Computed values

| Crystal | System | Method | Remark | Tilt of the tails from the surface normal [degrees] |
|---|---|---|---|---|
| clean ZrN(100) | ordered monolayer of the thiol C8H18S (R-SH → RS* + ½ H2, R = octyl), 3.18 molecules/nm², 1 per cell | rev-vdW-DF2 | this kind of calculation missed its lab check; such tilts were far too large | 56 |
| clean NiAl(110) | ordered monolayer of the amine C4H11N (R-NH2 → RNH2*, R = butyl), 4.33 molecules/nm², 1 per cell | rev-vdW-DF2 | this kind of calculation missed its lab check; such tilts were far too large | 46 |